DFT results

Compound, Symmetry, Case, Method, Remark, Result
Ag1 Cu4 Ti1, F4̄3m, +4.5% shear strain between [001] and [110], r²SCAN, -, density of electronic states g(E) within roughly 0.2 eV on either side of the Fermi level 0.650 states/eV per atom; strain energy E_s 6.687 meV per atom; σ_shear 3.518 GPa
ZnAl2SnN4, I-4, -, mBEEF, -, cell volume per atom 12 Å³ per atom
Mo3W, Pm-3n, on the lattice of Ta3W, HSEsol+SOC, -, theoretical band gap 0.0 eV
SnPb6S3Te4, Cm, -, GGA-PBEsol, -, cell volume per atom 30 Å³ per atom
Cr1 Ge4, Im3̄m, -, MACE-MPA-0 (machine-learned potential), without LO-TO splitting, maximum zone-center phonon frequency (no LO-TO splitting) 253 1/cm
cubic perovskite BaNbO₃, -, -, PBEsol+DMFT, -, largest long-lived d-shell local moment in the paramagnetic state 0.184 μ_B; instantaneous d-shell moment (maximum over sites) 1.488 μ_B; quasiparticle mass enhancement factor m*/m_b 1.237
Cd2SnO4, Pbam, -1.2% biaxial strain in the (100) plane, HSE, -, longest Cd bond length in the first coordination shell 2.426 Å; out-of-plane strain ε_⊥ for the (100) orientation 0.993 %
Ag2 Ru5, I4/mmm, -, GGA-PBEsol, without LO-TO splitting, maximum zone-center phonon frequency (no LO-TO splitting) 230 1/cm
Ag2 Ba1 S2 Se1 Si1 Te1, Cm, -, HLE16, -, CBM effective mass 0.29 m₀
CdLaLuSiO6, R3, -, GGA-PBEsol, -, cell volume per atom 12 Å³ per atom
Ag2 Se3 Si1, C2/c, -, LDA, -, theoretical band gap 0.0 eV
As2 Au1 K4 Rb1, R3̄m, -, vdW-DF-cx, -, E_form -0.5 eV per atom